Calculated properties

formula, case, method, remark, result
bare copper(111), "reaction RuO4 → RuO3* + O* at a full inhibitor layer of butylamine (bound by BuNH2 → C4H10N* + ½ H2; 6.1 per nm²), 1.48 nm² supercell", rev-vdW-DF2//r2SCAN+rVV10, "not checked against measurements; from a constrained structure, not a true saddle; the top may be a constrained point on the way into the layer", "transition-state level, with the zero of energy at the separated reactants 1.04 eV; inhibitor-induced shift in transition-state energy (inhibited minus uninhibited surface, each at its best site) 2.83 eV"
"InP(100)-(2×2), ending in P dimers with one H each", "etch step *PH + HBr(g) → Br (on 2 In) + *PH-H (HBr splitting its H-Br bond), 1.39 nm² surface cell", transition-state theory on r2SCAN+rVV10, not checked against measurements, "log10 of the rate per vacant site in s⁻¹ for barrier crossing from the gas phase, 1 Torr and 25 °C 1.9; log10 of the rate per vacant site in s⁻¹ for barrier crossing from the gas phase, 1 Torr and 250 °C 2.3; log10 of the rate per vacant site in s⁻¹ for barrier crossing from the gas phase, 1 Torr and 600 °C 2.6; log10 of the unimolecular rate constant in s⁻¹ at 25 °C, adsorbed state to transition state 3.8; log10 of the unimolecular rate constant in s⁻¹ at 250 °C, adsorbed state to transition state 7.6; log10 of the unimolecular rate constant in s⁻¹ at 600 °C, adsorbed state to transition state 9.7"